First-principles data

derived from a search for surface states (r2SCAN) gives rock-salt CaO [Fm-3m] a fraction of the bulk semilocal band gap retained at the surface of 83 %.

r2SCAN+rVV10 predicts that Ag₂In₂SiSe₆ [Cc, No. 9] has an atomic volume of 25.7 Å³/atom.

r2SCAN+rVV10 gives the (0001) surface of Y6UO12 [R-3] an E_vac − E_CBM (semilocal DFT) of 4.21 eV and an ionisation energy I at the semilocal level of 6.35 eV.

r2SCAN+U gives Y₇Cu₁₆NbO₃₂ [C2, No. 5] a shear modulus of 71 GPa and a Young modulus of 189 GPa.

r²SCAN predicts that In₄SeS₅ [Imma, No. 74] has a compression modulus of 56 GPa.

r²SCAN predicts that CuGeAsTe [Pmn21] has a shear modulus of 30 GPa and a Young modulus of 79 GPa.

G0W0 with spin-orbit coupling gives InGaSeS [R3m, No. 160] a calculated E_gap of 2.03 eV.

r²SCAN gives an Al₂TeSe₂(100) slab [Cc, No. 9] (remark: may be polar) a surface energy γ of 0.45 J m-2.